DFT results

| Formula | Symmetry | Case | Theory | Remark | Result |
|---|---|---|---|---|---|
| ordered Zr0.5Ti0.5N | P3m1, #156 | C atom occupying a N lattice site (site 2 of 6), 16.7% C | r2SCAN meta-GGA | - | lattice parameter a 3.144 Å; c-axis length 15.34 Å; ⟨dNN⟩ (dopant site, 6-fold coordination) 2.167 Å; ΔV/V (per-atom volumes) 1.230 % |
| Zr2TiMnS6 | R3, #146 | Fe atom occupying a Mn lattice site, 1 in 4 | DFT (PBEsol) | - | lattice parameter a 6.131 Å; c-axis length 17.35 Å; ⟨dNN⟩ (dopant site, 6-fold coordination) 2.446 Å; ΔV/V (per-atom volumes) -0.646 % |
| HgCoC4N4Se4 | P1, #1 | O atom occupying a N lattice site, 1 in 8 | r2SCAN meta-GGA | - | lattice parameter a 4.840 Å; b 8.361 Å; c-axis length 8.334 Å; average nearest-neighbor distance at the doped site 1.159 Å; ΔV/V (per-atom volumes) -0.203 % |
| ordered Sr0.5Ca0.5CuAs | P-3m1, #164 | Si atom occupying an As lattice site, 1 in 8 | r2SCAN meta-GGA | - | lattice parameter a 4.180 Å; c-axis length 8.359 Å; ⟨dNN⟩ (dopant site, 3-fold coordination) 2.342 Å; ΔV/V (per-atom volumes) 0.284 % |
| Ag2HgSnS2Te2 | Fmm2, #42 | Cd atom occupying an Ag lattice site, 1 in 8 | r2SCAN meta-GGA | - | lattice parameter a 8.716 Å; b 8.880 Å; c-axis length 12.21 Å; ⟨dNN⟩ (dopant site, 4-fold coordination) 2.704 Å; ΔV/V (per-atom volumes) 1.301 % |
| C14 TiCr2 | P63/mmc | Si substituting for Cr (6-fold site), 1 in 24 | r2SCAN meta-GGA | - | lattice parameter a 4.825 Å; c-axis length 7.878 Å; ⟨dNN⟩ (dopant site, 6-fold coordination) 2.457 Å; ΔV/V (per-atom volumes) -0.022 % |
| Pb6CdSnS8 | P2/m, #10 | - | r2SCAN meta-GGA | - | lattice parameter a 7.239 Å; b 4.167 Å; c-axis length 13.80 Å |
| CaIrFeGe2 | I-4m2, #119 | - | r2SCAN meta-GGA | - | lattice parameter a 4.054 Å; c-axis length 10.70 Å |
| Mn2Co5Ni | Cmmm | Zn substituting for Mn, 1 in 8 | DFT (PBEsol) | doubtful | lattice parameter a 6.935 Å; b 6.931 Å; c-axis length 3.462 Å; ⟨dNN⟩ (dopant site, 12-fold coordination) 2.484 Å; ΔV/V (per-atom volumes) 1.636 % |
| V2WNi | P4/mmm | - | r2SCAN meta-GGA | - | lattice parameter a 4.130 Å; c-axis length 3.102 Å; volumetric mass density 10.81 g/cm^3; average nearest-neighbor distance ⟨dNN⟩ 2.583 Å; W–neighbour distance averaged over the 14 closest atoms 2.753 Å |
| SnCl2 | C2/m, #12 | - | rVV10 | - | lattice parameter a 12.39 Å; b 4.195 Å; c-axis length 9.611 Å |
| 1T-SiTe2 | P-3m1 | Sb substituting for Te, 1 in 36 | r²SCAN+D3(BJ) | - | lattice parameter a 3.772 Å; c-axis length 6.743 Å; ⟨dNN⟩ (dopant site, 3-fold coordination) 2.711 Å; ΔV/V (per-atom volumes) -0.372 % |
| YNiP | P63/mmc, #194 | - | r2SCAN meta-GGA | - | lattice parameter a 3.871 Å; c-axis length 15.58 Å |
| LiCd2InTe4 | I-42m, #121 | Mg atom occupying an In lattice site, 1 in 4 | r2SCAN meta-GGA | - | lattice parameter a 6.526 Å; c-axis length 12.83 Å; ⟨dNN⟩ (dopant site, 4-fold coordination) 2.786 Å; ΔV/V (per-atom volumes) -0.656 % |
| VTa2NbC4 | I-4m2 | - | r2SCAN meta-GGA | - | lattice parameter a 4.412 Å; c-axis length 8.797 Å |
| Mn2CoGe | F-43m, #216 | Si atom occupying a Ge lattice site, 1 in 8 | r2SCAN meta-GGA | doubtful: the run may have ended in a false, metastable or unconverged electronic or spin state | lattice parameter a 5.935 Å; ⟨dNN⟩ (dopant site, 8-fold coordination) 2.534 Å; ΔV/V (per-atom volumes) -0.717 % |
| La2Ni3RhGe4 | C222, #21 | Bi atom occupying a Ge lattice site (site 1 of 3), 1 in 12 | r2SCAN meta-GGA | - | lattice parameter a 5.999 Å; b 6.015 Å; c-axis length 9.876 Å; ⟨dNN⟩ (dopant site, 4-fold coordination) 2.586 Å; ΔV/V (per-atom volumes) 2.411 % |
| rock-salt SnSe | Fm-3m, #225 | Cr atom occupying a Sn lattice site, 1 in 16 | r2SCAN meta-GGA | - | lattice parameter a 5.982 Å; ⟨dNN⟩ (dopant site, 6-fold coordination) 2.822 Å; ΔV/V (per-atom volumes) -1.986 % |
| ordered Zr0.2Ti0.8 | C2/m, #12 | Sc atom occupying a Ti lattice site, 1 in 24 | r2SCAN meta-GGA | - | lattice parameter a 9.430 Å; b 4.190 Å; c-axis length 6.676 Å; ⟨dNN⟩ (dopant site, 12-fold coordination) 3.038 Å; ΔV/V (per-atom volumes) 1.150 % |
| Hf2C | R-3m, #166 | - | r2SCAN meta-GGA | - | lattice parameter a 3.282 Å; c-axis length 15.70 Å; volumetric mass density 12.55 g/cm^3; average nearest-neighbor distance ⟨dNN⟩ 2.261 Å; minimum interatomic distance 2.261 Å |
| Sr2Pd4P3 | I-4m2 | Te substituting for P (4-fold site), 1 in 15 | r2SCAN meta-GGA | - | lattice parameter a 4.246 Å; c-axis length 19.43 Å; ⟨dNN⟩ (dopant site, 4-fold coordination) 2.591 Å; ΔV/V (per-atom volumes) 2.232 % |
| Hf4In2BN | P-3m1, #164 | Si atom occupying an In lattice site, 1 in 8 | r2SCAN meta-GGA | - | lattice parameter a 3.341 Å; c-axis length 14.55 Å; ⟨dNN⟩ (dopant site, 12-fold coordination) 3.180 Å; ΔV/V (per-atom volumes) -1.487 % |
| MnFe5PtNi | Amm2, #38 | - | r2SCAN meta-GGA | - | lattice parameter a 2.895 Å; b 8.360 Å; c-axis length 8.267 Å; volumetric mass density 9.758 g/cm^3; average nearest-neighbor distance ⟨dNN⟩ 2.482 Å; Ni–neighbour distance averaged over the 8 closest atoms 2.469 Å |
| Hf3ZrTiSe9Cl | - | sheet, far pair | DFT (PBEsol) | - | lattice parameter a 7.300 Å; b 15.92 Å; separation of the outermost nuclei along the surface normal 3.400 Å; d_min(Cl–Cl) 6.155 Å |
| Pt2CuZn | I4/mmm, #139 | - | r2SCAN meta-GGA | - | lattice parameter a 3.974 Å; c-axis length 6.987 Å; volumetric mass density 15.63 g/cm^3; average nearest-neighbor distance ⟨dNN⟩ 2.646 Å; minimum interatomic distance 2.646 Å |
| Sc3Ru2NiSn3 | P-62m, #189 | - | r2SCAN meta-GGA | - | lattice parameter a 7.433 Å; c-axis length 3.413 Å; volumetric mass density 7.646 g/cm^3; average nearest-neighbor distance ⟨dNN⟩ 2.725 Å; minimum interatomic distance 2.615 Å |
| SrNiAgGe | P4/nmm | - | DFT (PBEsol) | - | lattice parameter a 3.951 Å; c-axis length 10.84 Å; volumetric mass density 6.416 g/cm^3; average nearest-neighbor distance ⟨dNN⟩ 2.656 Å; minimum interatomic distance 2.327 Å |
| 6R-TaS2 | R3m, #160 | Mo atom occupying a Ta lattice site (site 1 of 2), 1 in 8 | r²SCAN+D3(BJ) | - | lattice parameter a 3.330 Å; c-axis length 35.70 Å; ⟨dNN⟩ (dopant site, 6-fold coordination) 2.439 Å; ΔV/V (per-atom volumes) -0.845 % |
| A15 Cr3Ir | - | Mg atom occupying an Ir lattice site, 12.5% Mg | r2SCAN meta-GGA | - | lattice parameter a 4.619 Å; ⟨dNN⟩ (dopant site, 12-fold coordination) 2.614 Å; ΔV/V (per-atom volumes) 0.473 % |
| Pb2CdS2Se | P1, #1 | - | HSE06 hybrid DFT | - | lattice parameter a 4.259 Å; b 4.459 Å; c-axis length 9.111 Å; volumetric mass density 6.804 g/cm^3; average nearest-neighbor distance ⟨dNN⟩ 2.663 Å; minimum interatomic distance 2.577 Å |
| Si | P2221, #17 | substitutional B (site 7 of 7), 1 in 36 | r2SCAN meta-GGA | - | lattice parameter a 5.355 Å; b 12.96 Å; c-axis length 5.250 Å; ⟨dNN⟩ (dopant site, 4-fold coordination) 2.076 Å; ΔV/V (per-atom volumes) -2.443 % |
| Cu2HgSnS3Te | Cm, #8 | As atom occupying a S lattice site (site 2 of 2), 1 in 12 | r2SCAN meta-GGA | - | lattice parameter a 8.130 Å; b 8.136 Å; c-axis length 6.951 Å; ⟨dNN⟩ (dopant site, 4-fold coordination) 2.465 Å; ΔV/V (per-atom volumes) 0.614 % |